At the DFT-LDA level, Sn₂Se₃ [#164] shows a lowest optical phonon at the zone centre (negative if imaginary) of 46.03 cm⁻¹.
At the HSE06 hybrid DFT level, WTa₂HfO₁₀ [#99] shows a lowest optical phonon at the zone centre (negative if imaginary) of 52.87 cm⁻¹.